Simulation summary

[r²SCAN] CoSi (P2_13), freestanding 1.75-nm-thick (100)-oriented thin film, 32 atomic layers, Co/Si termination on both surfaces, each cut 0.87 Å above the next Co/Si layer, ordered N adlayer on the top surface at 5.2 atoms/nm², T = 300 K, transport along the higher-conductance in-plane <100> direction, projected onto atomic spheres (remark: magnetic here, unlike the bulk, perhaps spuriously; functionals differ widely on its moments): fraction of the ballistic conductance carried by layer 30 from the top (Si) = 1.6 %, fraction of the ballistic conductance carried by layer 31 from the top (Si) = 1.5 %, fraction of the ballistic conductance carried by layer 32 from the top (Co) = 7.6 %
[r²SCAN] PtAl (P2_13), freestanding 3.9-nm-thick (100)-oriented thin film, 32 atomic layers, both surfaces Al/Pt-terminated and cut 0.92 Å above the next Al/Pt plane, T = 300 K, transport along the higher-conductivity in-plane <100> direction, projected onto atomic spheres: fraction of the ballistic conductance carried by layer 7 from the top (Al/Pt) = 2.3 %, fraction of the ballistic conductance carried by layer 8 from the top (Al/Pt) = 2.3 %, fraction of the ballistic conductance carried by layer 9 from the top (Al/Pt) = 2.2 %, fraction of the ballistic conductance carried by layer 10 from the top (Al/Pt) = 2.4 %, fraction of the ballistic conductance carried by layer 11 from the top (Al/Pt) = 2.3 %, fraction of the ballistic conductance carried by layer 12 from the top (Al/Pt) = 2.4 %
[r²SCAN] NbP (I4_1md), freestanding 0.66-nm-thick (112)-oriented thin film, thickness: 6 atomic layers, non-equivalent faces, top termination: Nb, top-side adsorbate: H (ordered, 3.4 atoms/nm²), T = 300 K, J ∥ [1-10], projection: atomic spheres (remark: very sensitive to the Fermi level): G_ads/G_total (ballistic, adsorbed H) = 0.1 %, fraction of the ballistic conductance carried by layer 1 from the top (Nb) = 41.7 %, fraction of the ballistic conductance carried by layer 2 from the top (P) = 2.4 %, fraction of the ballistic conductance carried by layer 3 from the top (Nb) = 17.1 %, fraction of the ballistic conductance carried by layer 4 from the top (P) = 0.9 %, fraction of the ballistic conductance carried by layer 5 from the top (Nb) = 35.1 %
[r²SCAN] WSi2 (I4/mmm), freestanding 1.14-nm-thick (110)-oriented thin film, 5 atomic layers thick, top surface covered by an ordered oxygen overlayer at 5.6 atoms nm⁻², T = 300 K, current ∥ [1-1-1], from atomic-sphere projections: G_ads/G_total (ballistic, adsorbed O) = 1.6 %, fraction of the ballistic conductance carried by layer 1 from the top (W/Si) = 21.5 %, fraction of the ballistic conductance carried by layer 2 from the top (W/Si) = 14.6 %, fraction of the ballistic conductance carried by layer 3 from the top (W/Si) = 12.1 %, fraction of the ballistic conductance carried by layer 4 from the top (W/Si) = 11.6 %, fraction of the ballistic conductance carried by layer 5 from the top (W/Si) = 38.5 %